First-principles data

shandite-type Co₃In₂S₂, (01-12) surface plane, outermost layer S, subsurface 2 Co; r²SCAN; electron work function 5.5 eV
SrCaPd2Zn (Imm2), (011) surface, ending in Zn over Pd and Ca; r²SCAN; electron work function 3.6 eV